Calculated properties

A pair made of an interstitial F atom and a Mo substitutional on In (F_i–Mo_In) in c-diindium trioxide (charge 0, spin 1, on the In site with 6 O at a mean 2.19 Å, about C1 symmetry, nucleus: In with 6 O at 2.13 to 2.23 Å, 3.4 Å from the atom with the most spin) was studied in hybrid DFT (HSE06), where its quadrupolar coupling constant C_Q of ¹¹⁵In equals 115 MHz, its asymmetry parameter η equals 0.87, its spin density integrated over the atom's Voronoi cell equals 0.007 electrons, its local s-channel spin population (PAW-sphere projection) equals 0.007 electrons and its integrated p spin density inside the atomic PAW sphere equals 0.003 electrons.